Simulation summary

| Compound | System | Method | Remark | E_seg relative to a substitutional site in bulk Mo (negative if bound) [eV] |
|---|---|---|---|---|
| Ar at the Σ9 (114)[1-10] symmetric tilt grain boundary in bcc Mo | substituting for Mo 1.4 Å from the boundary plane, one solute atom per 0.84 nm² | DFT (r2SCAN) | this method missed its lab check | -2.30 |